DFT results

gaseous FeI(CO)3⁻, anion of: tricarbonyliodoiron | ωB97M-V//ωB97X-D3(BJ) (remark: a ground state's spin is unsure) | 2S+1 (ground state) 3
gaseous MnI2 | ωB97M-V//PBE0-D3(BJ) | ground-state 2S+1 6
gaseous OsCl4, name: osmium tetrachloride | ωB97M-V//ωB97X-D3(BJ) (remark: a ground state's spin is unsure) | 2S+1 (ground state) 5
gaseous ZrF(NH2)⁺, cation of: amidofluorozirconium | ωB97M-V//ωB97X-D3(BJ) | 2S+1 (ground state) 2
gaseous RhMeCl, name: chloro(methyl)rhodium | ωB97M-V//ωB97X-D3(BJ) | 2S+1 (ground state) 2
gaseous Nb(OH)⁻, anion of: hydroxoniobium | ωB97M-V//ωB97X-D3(BJ) | 2S+1 (ground state) 4
gaseous Pd(allyl)H⁺, rearranged, cation of: (allyl)hydridopalladium | ωB97M-V//ωB97X-D3(BJ) | 2S+1 (ground state) 2
gaseous Hf(SH), name: (sulfanyl)hafnium | ωB97M-V//ωB97X-D3(BJ) (remark: the neutral has a lower form) | 2S+1 (ground state) 2